a-Si₃N₄ with 4.3 NH₂/nm² and 4.3 NH/nm², dichlorodimethylsilane adsorbed, A = 1.16 nm² per cell; r2SCAN+rVV10 (remark: one patch of a glass that a learned potential made; the slab has a lower form); change in the cell's dipole moment on adsorption (positive if its positive end points outward) -0.67 e Å; zero-point correction to the adsorption energy 0.05 eV; harmonic entropy of adsorption (250 °C, 1 bar) -177 J/(mol K)
Ru(0001) (clean surface), (2,4-dimethylpentadienyl)(ethylcyclopentadienyl)ruthenium adsorbed, A = 1.01 nm² per cell; r2SCAN+rVV10 (remark: crowded by its periodic images; the adsorbed molecule has a nearly broken bond); change in the cell's dipole moment on adsorption (positive if its positive end points outward) 0.94 e Å; change in work function on adsorption -1.72 eV; zero-point correction to the adsorption energy -0.26 eV; harmonic entropy of adsorption (250 °C, 1 bar) -221 J/(mol K)
Cu(111) (clean surface), dicarbonyl(cyclopentadienyl)(ethyl)ruthenium adsorbed, A = 0.88 nm² per cell; r2SCAN+rVV10; change in the cell's dipole moment on adsorption (positive if its positive end points outward) 0.34 e Å; change in work function on adsorption -0.69 eV; zero-point correction to the adsorption energy -0.04 eV; harmonic entropy of adsorption (250 °C, 1 bar) -178 J/(mol K)
amorphous TiO2 with 4.1 OH per nm², tetraisopropoxohafnium adsorbed, 1.46 nm² cell; r2SCAN+rVV10 (remark: one patch of a glass that a learned potential made); change in the cell's dipole moment on adsorption (positive if its positive end points outward) 0.74 e Å; zero-point correction to the adsorption energy 0.14 eV; harmonic entropy of adsorption (250 °C, 1 bar) -299 J/(mol K)
W(110) (clean surface), (1-ethyl-1,4-cyclohexadiene)(ethylbenzene)ruthenium adsorbed, A = 1.13 nm² per cell; r2SCAN+rVV10 (remark: crowded by its periodic images; the adsorbed molecule has a nearly broken bond); change in the cell's dipole moment on adsorption (positive if its positive end points outward) 1.02 e Å; change in work function on adsorption -1.64 eV; zero-point correction to the adsorption energy -0.24 eV; harmonic entropy of adsorption (250 °C, 1 bar) -251 J/(mol K)
α-cristobalite SiO₂(101) surface with 4.9 Si-H groups per nm², MoCl5 adsorbed, A = 1.63 nm² per cell; r2SCAN+rVV10; change in the cell's dipole moment on adsorption (positive if its positive end points outward) -0.10 e Å; zero-point correction to the adsorption energy 0.01 eV; harmonic entropy of adsorption (250 °C, 1 bar) -169 J/(mol K)
model native oxide of Cu: Cu₂O(100), bridging OH coverage 5.6 per nm², bis(acetylacetonato)dicarbonylruthenium adsorbed, A = 1.43 nm² per cell; r2SCAN+rVV10; change in the cell's dipole moment on adsorption (positive if its positive end points outward) 0.29 e Å; zero-point correction to the adsorption energy 0.03 eV; harmonic entropy of adsorption (250 °C, 1 bar) -217 J/(mol K)
a-Al₂O₃ slab with 7.2 surface OH per nm², Si2H6 adsorbed, A = 1.11 nm² per cell; r2SCAN+rVV10 (remark: includes a surface proton's move; one patch of a glass that a learned potential made; the slab has a lower form); change in the cell's dipole moment on adsorption (positive if its positive end points outward) -0.04 e Å; zero-point correction to the adsorption energy 0.07 eV; harmonic entropy of adsorption (250 °C, 1 bar) -148 J/(mol K)
bare Pt(111), MoOF4 adsorbed, 1.07 nm² cell; r2SCAN+rVV10 (remark: its electronic state is in doubt); change in the cell's dipole moment on adsorption (positive if its positive end points outward) -0.10 e Å; change in work function on adsorption 0.17 eV; zero-point correction to the adsorption energy 0.00 eV; harmonic entropy of adsorption (250 °C, 1 bar) -152 J/(mol K)
a-HfO₂ slab with 6.7 surface OH per nm², H2O adsorbed on a full inhibitor layer of trichloro(propyl)silane (bound by Si(nPr)Cl3 + H* → SiC3H7Cl2* + HCl; 2.5 per nm²), A = 1.19 nm² per cell; r2SCAN+rVV10 (remark: one patch of a glass that a learned potential made); change in the cell's dipole moment on adsorption (positive if its positive end points outward) 0.13 e Å; zero-point correction to the adsorption energy 0.10 eV; harmonic entropy of adsorption (250 °C, 1 bar) -142 J/(mol K)
Ge(100)-(2×1):H with one H per dimer atom, PCl3 adsorbed, A = 1.28 nm² per cell; r2SCAN+rVV10; change in the cell's dipole moment on adsorption (positive if its positive end points outward) 0.03 e Å; zero-point correction to the adsorption energy 0.01 eV; harmonic entropy of adsorption (250 °C, 1 bar) -154 J/(mol K)
Si(100)-(2×1):H with one H per dimer atom, bis(cyclopentadienyl)dihydridomolybdenum adsorbed, A = 1.18 nm² per cell; r2SCAN+rVV10; change in the cell's dipole moment on adsorption (positive if its positive end points outward) -0.11 e Å; zero-point correction to the adsorption energy 0.01 eV; harmonic entropy of adsorption (250 °C, 1 bar) -173 J/(mol K)